* GdIr2 [P63/mmc]: DFT (r2SCAN) density 16.65 g/cm³, energy above competing phases 11 meV/atom, cohesive energy 6.91 eV/atom, states at Fermi level 0.22 per eV per atom